Calculated properties

crystal & symmetry & case & theory & result \\
\hline
Hf$_{2}$N$_{2}$S & Immm & neutral S vacancy, 25-atom cell & PBE0@PBE & calculated occupied-unoccupied gap 1.798 eV \\
GaAlO$_{3}$ & P2$_{1}$ & N on the O site (next to 1 Al and 2 Ga), 16.7% N & HSE06@PBE & calculated occupied-unoccupied gap 2.672 eV; net spin magnetic moment per cell 1 μ_B; maximum site-projected spin moment 0.288 μ_B \\
Li$_{6}$GeMoO$_{8}$ & P2 & F on the O site (next to 5 Li and 1 Mo), 12.5% F & HSE06@PBE & calculated occupied-unoccupied gap 2.207 eV; net spin magnetic moment per cell 1 μ_B; maximum site-projected spin moment 0.756 μ_B \\
ordered Ge$_{0.875}$Si$_{0.125}$ & P3m1 & neutral Si-on-Ge antisite (site 5 of 7), 32-atom cell & DFT-PBEsol & calculated occupied-unoccupied gap 0.107 eV \\